## Ga-doped ZrSi2(010)/Si(001) interface (Ga on Si site), 0.42×10¹⁴/cm²
DFT (r2SCAN) results
remark: an idealized interface; this method failed its lab check
change in n-type Schottky barrier height (doped − undoped): 0.01 eV

## Se-doped NiGe(101)/Ge(111) interface (Se on Ge site), 1.79×10¹⁴/cm²
hybrid DFT (HSE06) results
remark: a coarse k-mesh; an idealized interface; the same calculation in r2SCAN failed its lab check
change in n-type Schottky barrier height (doped − undoped): -0.09 eV

## C49-TiSi2(021)/Si(110):Pt_Ti, interface site, 1.19×10¹⁴/cm²
hybrid DFT (HSE06) results
remark: another sort of site lies lower; a nearly equal site gives another shift; an idealized interface; the same calculation in r2SCAN failed its lab check
change in n-type Schottky barrier height (doped − undoped): -0.05 eV

## Ga impurity on the Si site at the Al(001)/Si(001) interface, 1.69×10¹⁴/cm²
hybrid DFT (HSE06) results
remark: another sort of site lies lower; an idealized interface; the same calculation in r2SCAN failed its lab check
change in n-type Schottky barrier height (doped − undoped): 0.03 eV

## F_i at the Al(001)/Si(001) interface, 1.69×10¹⁴/cm²
DFT (r2SCAN) results
remark: another sort of site lies lower; a lone dopant may differ; an idealized interface; this method failed its lab check
change in n-type Schottky barrier height (doped − undoped): 0.00 eV

## interfacial H interstitial in the C49-TiSi2(010)/Si(001) contact, 0.84×10¹⁴/cm²
DFT (r2SCAN) results
remark: another sort of site lies lower; an idealized interface; this method failed its lab check
change in n-type Schottky barrier height (doped − undoped): 0.05 eV

## Al-doped Sc3Si5(11-20)/Si(001) interface (Al on Si site), 0.56×10¹⁴/cm²
DFT (r2SCAN) results
remark: a nearly equal site gives another shift; an idealized interface; this method failed its lab check
change in n-type Schottky barrier height (doped − undoped): 0.07 eV

## hydrogen interstitial at the NiGe(212)/Ge(001) interface, 0.78×10¹⁴/cm²
DFT (r2SCAN) results
remark: the Fermi level reaches a band edge; an idealized interface; this method failed its lab check
change in n-type Schottky barrier height (doped − undoped): -0.04 eV

## W dopant on the interfacial Ti site of the TiN(001)/In0.5Ga0.5As(001) contact, 1.44×10¹⁴/cm²
hybrid DFT (HSE06) results
remark: the Fermi level reaches a band edge; a coarse k-mesh; an idealized interface; the same calculation in r2SCAN failed its lab check on Si and Ge
change in n-type Schottky barrier height (doped − undoped): -0.07 eV

## Se-doped TiGe2(010)/Ge(001) interface (Se on Ge site), 1.24×10¹⁴/cm²
DFT (r2SCAN) results
remark: the Fermi level reaches a band edge; an idealized interface; this method failed its lab check
change in n-type Schottky barrier height (doped − undoped): 0.02 eV

## Bi_Si at the B-type CoSi2/Si(111) interface, 1.95×10¹⁴/cm²
hybrid DFT (HSE06) results
remark: an idealized interface; the same calculation in r2SCAN failed its lab check
change in n-type Schottky barrier height (doped − undoped): -0.34 eV

## C substituting for As at the As-terminated ErAs(001)/GaAs(001) interface, 1.56×10¹⁴/cm²
hybrid DFT (HSE06) results
remark: the Fermi level reaches a band edge; a coarse k-mesh; an idealized interface; the same calculation in r2SCAN failed its lab check on Si and Ge
change in n-type Schottky barrier height (doped − undoped): 0.02 eV